Task: estimate the r2SCAN result for the vacancy–hydrogen complex (V(Zr)–Hᵢ) in tetragonal ZrSiO₄ (space group I4₁/amd) (charge -3, C1 symmetry, local vibrational mode: the only one, mainly a stretch of O-H) (remark: the neighbours' giving way would lower it by roughly 1%).
Answer: single-mode anharmonic fundamental ν_01 3380 cm-1, anharmonic v = 0 → 2 transition wavenumber 6556 cm-1, anharmonic fundamental ν_01 after H → D isotopic substitution 2503 cm-1, anharmonic H/D frequency ratio 1.350 and percentage change in wavenumber from harmonic to anharmonic -5.4 %

Task: estimate the r2SCAN result for the nitrogen–hydrogen complex (N(O)–Hᵢ) in rutile GeO₂ (charge 0, Cs symmetry, local vibrational mode: the highest of 3, mainly a stretch of N-H).
Answer: single-mode anharmonic fundamental ν_01 3247 cm-1, anharmonic v = 0 → 2 transition wavenumber 6323 cm-1, anharmonic fundamental ν_01 after H → D isotopic substitution 2401 cm-1, anharmonic H/D frequency ratio 1.352 and percentage change in wavenumber from harmonic to anharmonic -4.8 %

Q: What does r2SCAN give for Si on In's site next to interstitial H in CuAu-I ordered InGaAs2 (space group P-4m2) (In and Ga in alternate (001) planes (the real alloy is mostly random), charge 0, Cs symmetry, local vibrational mode: the highest of 5, mainly a stretch of Si-H) (remark: the neighbours' giving way would lower it by roughly 1%)?
A: The single-mode anharmonic fundamental ν_01 is 1848 cm-1, the anharmonic v = 0 → 2 transition wavenumber is 3611 cm-1, the anharmonic fundamental ν_01 after H → D isotopic substitution is 1343 cm-1, the anharmonic H/D frequency ratio is 1.376 and the percentage change in wavenumber from harmonic to anharmonic is -4.4 %.